At the PBEsol on HSE06 geometries level, a vacancy–tellurium defect pair (VGa–TeP) in zinc blende gallium phosphide (F-43m) (q = -1, S = 1/2, approximate Cs symmetry) shows a N↑ − N↓ summed over all Ga atoms of 0.11 electrons, a N↑ − N↓ summed over all P atoms of 0.87 electrons and a N↑ − N↓ summed over all Te atoms of 0.01 electrons. At the PBEsol on HSE06 geometries level, vanadium incorporated on the gallium sublattice in IGZO (InGaZnO4) (P2/m) (Ga/Zn order: rows, defect charge: 0, spin S: 1, approx. point group: Cs) shows a N↑ − N↓ summed over all Ga atoms of 0.04 electrons, a N↑ − N↓ summed over all In atoms of 0.04 electrons, a N↑ − N↓ summed over all O atoms of 0.23 electrons, a N↑ − N↓ summed over all V atoms of 1.65 electrons and a N↑ − N↓ summed over all Zn atoms of 0.04 electrons. According to DD-PBE0 on HSE06 geometries, Ga-site Tc in monoclinic Ga2O3 (charge state +1, total spin 3/2, Ga site with CN = 6 (avg. Ga–O 2.00 Å), point group ≈ Cs) has a N↑ − N↓ summed over all Ga atoms of 0.06 electrons, a N↑ − N↓ summed over all O atoms of 0.50 electrons and a N↑ − N↓ summed over all Tc atoms of 2.44 electrons.